First-principles data

According to PBEsol on HSE06 geometries, substitutional Sc on the Zr site next to substitutional Cl on the O site in monoclinic ZrO2 in P2_1/c, #14 (charge -1, spin 1/2, on the O site with 3 Zr at a mean 2.09 Å, about C1 symmetry, nucleus: Cl with 1 Sc at 2.40 Å, 2 Zr at 2.44 to 2.56 Å and 3 O at 2.69 to 2.74 Å, part of the defect, 2.44 Å from the atom with the most spin) (remark: the isotropic part lacks core polarization; in a test radical the isotropic part was over 25% off the all-electron value) has a ³⁵Cl isotropic hyperfine coupling constant of -1.69 MHz and an anisotropic HFCC b for ³⁵Cl (A∥ = a_iso + 2b) of 0.42 MHz.